First-principles data

We ran r²SCAN on rhombohedral Ta3C2 [R-3m, no. 166] and found that its D(E) averaged from about 0.2 eV below to about 0.2 eV above E_F is 0.268 states/eV per atom, its Drude ħω_p (rms average over x, y and z) is 5.275 eV, its Drude plasma frequency for light polarized in the basal plane is 4.504 eV, its ħω_p,c is 6.551 eV, its orientation-averaged ρλ product is 13.40 10⁻¹⁶ Ω m² and its product of resistivity and electron mean free path in the ab plane is 17.60 10⁻¹⁶ Ω m².
We ran r²SCAN on trigonal In3NAs2 [P3m1, no. 156] (-3% uniaxial strain along [0001]) and found that its D(E) averaged from about 0.2 eV below to about 0.2 eV above E_F is 0.086 states/eV per atom, its energy difference ΔE with respect to the unstrained lattice is 7.403 meV atom⁻¹ and its stress along the uniaxial loading direction (positive for tension) is -3.341 GPa.
When trigonal Hf2ZrS4Te2 [P3m1, no. 156] is calculated with r2SCAN+rVV10, the D(E) averaged from about 0.2 eV below to about 0.2 eV above E_F is 0.199 states/eV per atom.
When tetragonal BaRu2C2 [I4/mmm, no. 139] is calculated with AM05, the D(E) averaged from about 0.2 eV below to about 0.2 eV above E_F is 0.453 states/eV per atom.
When tetragonal ZrNi6Al [P4/mmm, no. 123] (+3% biaxial strain in the (110) plane, other dimensions held) is calculated with r²SCAN, the D(E) averaged from about 0.2 eV below to about 0.2 eV above E_F is 0.767 states/eV per atom, the energy difference ΔE with respect to the unstrained lattice is 27.90 meV atom⁻¹ and the average in-plane stress (σ_xx + σ_yy)/2 (tensile > 0) is 11.60 GPa.
When rhombohedral Sc2CS [R-3m, no. 166] is calculated with LDA, the D(E) averaged from about 0.2 eV below to about 0.2 eV above E_F is 0.082 states/eV per atom.
We ran optB88-vdW on cubic NbCo2Cu [Fm-3m, no. 225] and found that its D(E) averaged from about 0.2 eV below to about 0.2 eV above E_F is 0.412 states/eV per atom and its Fermi velocity averaged over the Fermi surface is 3.370 10⁵ m/s.
When monoclinic SrO4 [P2/m, no. 10] is calculated with r2SCAN+D3(BJ), the D(E) averaged from about 0.2 eV below to about 0.2 eV above E_F is 1.217 states/eV per atom.
When cubic NbCr2 [Fd-3m, no. 227] (on the lattice of VCr2) is calculated with AM05, the D(E) averaged from about 0.2 eV below to about 0.2 eV above E_F is 1.121 states/eV per atom and the highest spin moment of any atom is 0.000 Bohr magnetons.
When rhombohedral Sc2SiSe [R-3m, no. 166] is calculated with optB88-vdW, the D(E) averaged from about 0.2 eV below to about 0.2 eV above E_F is 0.237 states/eV per atom and the Fermi velocity averaged over the Fermi surface is 4.986 10⁵ m/s.
When orthorhombic CuSn2 [Pnnm, no. 58] (on the lattice of AuSn2) is calculated with r²SCAN, the D(E) averaged from about 0.2 eV below to about 0.2 eV above E_F is 0.462 states/eV per atom.
We ran PBEsol on SrLaPt2Ge6 [Amm2] and found that its D(E) averaged from about 0.2 eV below to about 0.2 eV above E_F is 0.323 states/eV per atom, its Hill shear modulus is 41.73 GPa, its VRH Young's modulus is 109.7 GPa, its Hill-averaged Poisson ratio is 0.315, its isotropic aggregate V_P is 4.205 km/s and its transverse acoustic velocity v_T in polycrystalline form is 2.187 km/s.
We ran r2SCAN+SOC on trigonal TiMo3N4 [P-3m1, no. 164] (remark: doubtful: the average over energy may be far from the value at the Fermi level itself, and can even change the other way) and found that its D(E) averaged from about 0.2 eV below to about 0.2 eV above E_F is 0.414 states/eV per atom.
We ran LAK on TiCoPtGa [I-4m2] (at 4 GPa) and found that its D(E) averaged from about 0.2 eV below to about 0.2 eV above E_F is 0.185 states/eV per atom and its Fermi velocity averaged over the Fermi surface is 3.355 10⁵ m/s.
When tetragonal PdCu3 [I4/mmm, no. 139] is calculated with HSE06, the D(E) averaged from about 0.2 eV below to about 0.2 eV above E_F is 0.236 states/eV per atom and the Fermi velocity averaged over the Fermi surface is 11.08 10⁵ m/s.
When Hf4W [I4/m] is calculated with optB88-vdW, the D(E) averaged from about 0.2 eV below to about 0.2 eV above E_F is 1.262 states/eV per atom.
When tetragonal Ba2SrAg [P4mm, no. 99] (on the lattice of Ba2SrZn) is calculated with HSEsol+SOC, the D(E) averaged from about 0.2 eV below to about 0.2 eV above E_F is 0.904 states/eV per atom and the Fermi velocity averaged over the Fermi surface is 3.002 10⁵ m/s.
When orthorhombic Ti2NbSn [Ama2, no. 40] is calculated with OFR2, the D(E) averaged from about 0.2 eV below to about 0.2 eV above E_F is 1.546 states/eV per atom.
When rhombohedral Ba2Mg3Ag [R-3m, no. 166] is calculated with HSE06, the D(E) averaged from about 0.2 eV below to about 0.2 eV above E_F is 0.801 states/eV per atom.
When ZrSn2 [Cmcm] is calculated with LDA, the D(E) averaged from about 0.2 eV below to about 0.2 eV above E_F is 0.365 states/eV per atom.
When cubic NiSi2 [Fm-3m, no. 225] is calculated with HISS, the D(E) averaged from about 0.2 eV below to about 0.2 eV above E_F is 0.222 states/eV per atom and the Fermi velocity averaged over the Fermi surface is 7.887 10⁵ m/s.
We ran rev-vdW-DF2 on tetragonal Ti3Rh2Ag [P4/mmm, no. 123] (remark: doubtful) and found that its D(E) averaged from about 0.2 eV below to about 0.2 eV above E_F is 1.256 states/eV per atom.
When HfPd5 [Cmmm] is calculated with HSE06, the D(E) averaged from about 0.2 eV below to about 0.2 eV above E_F is 0.218 states/eV per atom.
We ran BLYP on Cs2WOCl5 [I4mm] and found that its D(E) averaged from about 0.2 eV below to about 0.2 eV above E_F is 0.493 states/eV per atom.
We ran PBEsol on tetragonal IrCu4Al5 [P4/m, no. 83] and found that its D(E) averaged from about 0.2 eV below to about 0.2 eV above E_F is 0.245 states/eV per atom, its Hill shear modulus is 61.72 GPa, its VRH Young's modulus is 163.2 GPa, its c11 is 243.4 GPa, its c12 is 89.00 GPa and its c13 is 125.2 GPa.
When tetragonal NbNi2Si3 [P-4m2, no. 115] (on the lattice of VNi2Si3) is calculated with LDA, the D(E) averaged from about 0.2 eV below to about 0.2 eV above E_F is 0.460 states/eV per atom.
When orthorhombic FrPdSe2 [Cmcm, no. 63] is calculated with PBEsol, the D(E) averaged from about 0.2 eV below to about 0.2 eV above E_F is 0.843 states/eV per atom.
When hexagonal Sc3GaC [P6_3/mmc, no. 194] is calculated with HSE06, the D(E) averaged from about 0.2 eV below to about 0.2 eV above E_F is 0.121 states/eV per atom.
We ran WC on tetragonal AgSn2 [I4/mcm, no. 140] and found that its D(E) averaged from about 0.2 eV below to about 0.2 eV above E_F is 0.389 states/eV per atom.
We ran r²SCAN on CaZnGe [P63/mmc] and found that its D(E) averaged from about 0.2 eV below to about 0.2 eV above E_F is 0.189 states/eV per atom.
We ran rVV10 on monoclinic Ge2TeSe4S2 [C2, no. 5] (-1% uniaxial strain along [010]) and found that its D(E) averaged from about 0.2 eV below to about 0.2 eV above E_F is 0.196 states/eV per atom, its energy difference ΔE with respect to the unstrained lattice is 0.487 meV atom⁻¹ and its stress along the uniaxial loading direction (positive for tension) is -0.632 GPa.
When tetragonal Ti2FeIr2PdAl2 [P-4m2, no. 115] (+2% biaxial strain in the (001) plane) is calculated with HSE12s, the D(E) averaged from about 0.2 eV below to about 0.2 eV above E_F is 0.397 states/eV per atom, the electron spin polarization in an energy window around E_F is 18.41 % and the highest spin moment of any atom is 2.974 Bohr magnetons.